First-principles data

[HSE06 ΔSCF on r²SCAN+rVV10 geometries] (101) surface of α-cristobalite SiO₂ with a single-silanol density of 4.9 nm⁻², N atom (in C10H31N5Ta; bonded to H, 2 C and Ta) of reacted Ta(NMe2)5 (turned into C10H31N5Ta (with H from the slab, on O)), at a coverage of 0.61/nm² (remark: not checked against measurements; other products may be lower): core-level N 1s binding-energy shift (relative to N bonded to 2 C and Ta in gaseous Ta(NMe2)5, the mean over its unlike such atoms) = 2.30 eV
[rev-vdW-DF2] cyclo[C(CH)CCCHCH] adsorbed on Si-terminated IrSi(011) (axes b < a < c): shortest C–Si bond length between adsorbate and surface = 1.87 Å, shortest C–Ir bond length between adsorbate and surface = 2.04 Å, max. C-H bond length (adsorbate) = 1.10 Å, maximum C-C bond length within the adsorbate = 1.48 Å
[HSE] silicon dangling bond (three carbon neighbors) with added fluorine near the interface between SiO₂ and the (11̄00) face of 4H-SiC, depth 0.4 Å in 4H-SiC, interface 2 (remark: one site in one model; a nearby site is lower; a lower state of another sort isn't counted; the site was built around H, so may be tight; a lower structure may be missing; not checked against measurements): detachment energy of fluorine as a free atom, with the charge state staying at 0 = 6.18 eV
[r²SCAN] amorphous In-Zn oxide (In:Zn = 1:2), In atom (bonded to 5 O; 3.78 Å from the defect) at interstitial H (charge -1; as H on metal; nearest metals Zn at 1.7 Å, Zn at 1.8 Å, In at 2.1 Å, Zn at 3.1 Å and Zn at 3.7 Å) (remark: such values missed their lab check, which had only other elements; a learned potential made the glass; usually not the lowest form at this charge): ¹¹⁵In quadrupolar coupling constant C_Q = -108 MHz, quadrupolar asymmetry parameter η_Q = 0.53
[optB88-vdW//rev-vdW-DF2] dissociation of adsorbed H₂ into 2 adsorbed H atoms on Ir(111) at a Si precoverage of 16.5 nm⁻², A = 1.03 nm² (remark: the same calculation in rev-vdW-DF2 missed its lab check on clean surfaces' barriers; the surface itself rearranges; the layer has a lower arrangement that the search missed; the layer is metastable): activation energy (E_a) relative to the adsorbed reactant state = 0.79 eV
[scalar-relativistic PBE0] an isolated pair of neutral Sc and Kr atoms, lowest electronic state found, relative to the separate atoms (remark: not checked against measurements): interatomic potential at 0.25 Å = 8165.6 eV, interatomic potential at 0.3 Å = 5341.3 eV, interatomic potential at 0.35 Å = 3708.8 eV, interatomic potential at 0.4 Å = 2610.7 eV, interatomic potential at 0.45 Å = 1836.0 eV, interatomic potential at 0.5 Å = 1331.0 eV
[r²SCAN] amorphous InZnO_x (In/Zn = 1/1), Zn atom (bonded to 4 O at 1.90 to 2.09 Å), undefected host, quenched structure no. 4 (remark: such values missed their lab check; a learned potential made the glass): electric quadrupole interaction constant C_Q(⁶⁷Zn) = -24.1 MHz, quadrupolar asymmetry parameter η_Q = 0.44
[r²SCAN+rVV10] single adatom of Mo on the Ru(0001) substrate capped with one pseudomorphic Ag layer (remark: the added element's arrangement is assumed): minimum adatom–Ag distance in the ground-state adsorption geometry = 2.82 Å, vertical distance above the outermost atom of the clean surface, at the minimum-energy site = 2.31 Å, Bader charge at the lowest-energy site = 0.40 e, size of the adatom's Hirshfeld spin moment at its lowest-energy binding site = 4.60 μB, energy of the hcp hollow relative to the fcc hollow = 0.011 eV
[r²SCAN+rVV10] amorphous Al₂O₃ with 7.2 OH groups/nm², surface Al atom (bonded to 5 O; 1.4 Å below the surface's top heavy atom) (remark: one small patch, and a learned potential made the glass; the surface is metastable, as it has a lower form): length of the shortest aluminum–oxygen bond = 1.71 Å, d_max(Al–O) = 2.17 Å
[r²SCAN+SOC] Heusler MgNi2In (space group Fm-3m) (remark: not checked against measurements): product of bulk resistivity and electron mean free path, ρ₀λ, for constant mean free path = 7.65 ×10⁻¹⁶ Ω m²
[rev-vdW-DF2] SiFI₂ adsorbed on Ru/Si-terminated CsCl-type RuSi(110): shortest Si–Ru bond length between adsorbate and surface = 2.31 Å, shortest I–Ru bond length between adsorbate and surface = 2.81 Å, fluorine–silicon bond length in the adsorbate = 1.61 Å, max. Si-I bond length (adsorbate) = 2.74 Å
[r²SCAN+rVV10] m-phase HfO₂ with P21/c symmetry, lattice-matched to the polar phase's (111) plane under -2% biaxial strain, in its own preferred orientation by energy (remark: the monoclinic phase is strongly distorted): average transverse effective charge Z*_T of Hf = 5.17 e, average transverse effective charge Z*_T of O = -2.58 e